Computed values

Mo(Cu) in Cu₃AsS₄ (P4̄3m) (on 1 of 12 sublattice sites) was studied in MS-PBEl (remark: doubtful: it includes the strain energy of another functional's geometry), where its ΔE_sub equals 0.08 eV. Within DFT-r2SCAN, the (001) face of K₂Rb₂OBr₂ (I4/mmm) (film 8.6 angstroms in thickness) is found to have a surface energy per unit area of 0.09 J m-2. PtNi₄Sc (Cmmm) was studied in vdW-DF-cx, where its density of states N(E) averaged over approximately E_F ± 0.4 eV equals 1.135 states/eV per atom. Within DFT-r2SCAN, La(Ba) in BiBa₂I (R3̄m) (on 1 of 14 sublattice sites) is found to have a lattice parameter a of 5.094 Å, a unit cell dimension c of 24.65 Å, an average distance from the impurity site to the 6 nearest atoms of 3.448 Å and a ΔV/V (per-atom volumes) of -2.820 %. Within PET-OMat-S (machine-learned potential), Al₂InP₂As (P6₃mc) is found to have an arithmetic mean of the Voigt and Reuss shear moduli of 35.08 GPa, a VRH-averaged elastic modulus E of 89.71 GPa, an elastic modulus C11 of 113.3 GPa, an elastic modulus C12 of 44.19 GPa, an elastic modulus C13 of 39.52 GPa and an elastic modulus C33 of 136.3 GPa. Within HISS, neutral Al(Cr) (site 1 of 4) in AlCr₈Zr₃ (P3m1) (periodic cell with 36 atoms) is found to have a density of states N(E) averaged over approximately E_F ± 0.4 eV of 0.672 states/eV per atom. The (010) face of Rh₅VTi₆ (Cmmm) (film 6.4 angstroms in thickness) was studied in DFT-r2SCAN, where its vacuum work function equals 4.39 eV. In₃PtBa (P4/nmm) was studied in DFT-r2SCAN, where its density of states N(E) averaged over approximately E_F ± 0.4 eV equals 0.468 states/eV per atom. Neutral V(Cr) in Ag₃CrS₄ (I4̄2m) (periodic cell with 32 atoms) was studied in DFT-r2SCAN, where its average outward breathing displacement of the defect's nearest neighbours equals -0.185 Å and its maximum atomic displacement in the host lattice equals 0.374 Å. Neutral Arᵢ in CuMgCa (Pbcm) (24-atom simulation cell, with respect to the elemental phases) was studied in PET-OMat-S (machine-learned potential), where its defect formation energy equals 1.83 eV. Ga₂PtZr₂ (P4/mbm) was studied in DFT-HSE06, where its density of states N(E) averaged over approximately E_F ± 0.4 eV equals 0.277 states/eV per atom. Within DFT-r2SCAN, the (100) surface of ScPtIn2 (I4/mmm) (4.5 Å film) (remark: doubtful) is found to have a density of states N(E) averaged over approximately E_F ± 0.2 eV of 0.667 states/eV per atom. Within r2SCAN+D3(BJ)-ATM, neutral Rhᵢ in RhKRb₂Cl₆ (P3̄m1) (30-atom simulation cell, with respect to the elemental phases) (remark: doubtful: it includes the strain energy of another functional's geometry) is found to have a defect formation energy of 2.87 eV. Within optB88-vdW, a neutral Zr-on-Pd antisite in Zr2PtPdCu2In2 (P-4m2) (32-atom cell, from the pure elements) (remark: doubtful: it includes the strain energy of another functional's geometry) is found to have a defect formation energy of 2.98 eV. Within N12-SX, the (010) face of Nb₂Mg₂O₇ (C2/m) (film 8.7 angstroms in thickness) is found to have a calculated smallest valence-to-conduction band gap at the same k-point of 5.543 eV. Within AM05, Ru(Zn) in orthorhombic zinc silicon nitride (dopant: Ru, 12.5%) (remark: doubtful) is found to have a calculated widest gap in the density of states around E_F of 0.831 eV. Within DFT-PBEsol, the (110) face of AgAu₃Sc₂ (P4mm) (film 9.9 angstroms in thickness) is found to have a vacuum work function of 4.23 eV. Within DFT-HSE06, Ga substituting for Ge in Zr3CuAl3Ge2 (P-62m) (1 in 6) is found to have a ΔE_sub of 0.18 eV. Within DFT (LDA), the (112̄0) face of Y₂PTe (R3̄m) (film 6.1 angstroms in thickness) (remark: doubtful: it includes the strain energy of another functional's geometry) is found to have a surface energy per unit area of 1.38 J m-2. Within DFT-PBEsol, Ag₅IrCa₆ (C2/m) is found to have a density of states N(E) averaged over approximately E_F ± 0.4 eV of 0.559 states/eV per atom. Within DFT-HSE06, Hg(Au) in Au₂NaK₃Sb₂ (Pm) (on 1 of 8 sublattice sites) (remark: doubtful) is found to have a ΔE_sub of 0.97 eV. Within DFT-PBEsol, the (110) face of NaCl-type strontium sulfide (film 6.3 angstroms in thickness) is found to have a VBM depth below vacuum of 3.77 eV. Within TM, neutral V(O) (next to 1 Mo) in molybdenum(VI) oxide (MoO₃) (Pnna) (periodic cell with 32 atoms) is found to have a calculated widest gap in the density of states around E_F of 1.847 eV and a calculated E_LUMO − E_HOMO of 0.000 eV. In experiments on undoped MoO3 (α, orthorhombic), the band gap is 3.0 eV (bulk, approximate value). Within r2SCAN+D3(BJ)-ATM, the (001) face of Sc₅S₂ (C2/c) (film 9.3 angstroms in thickness) is found to have a vacuum work function of 3.38 eV.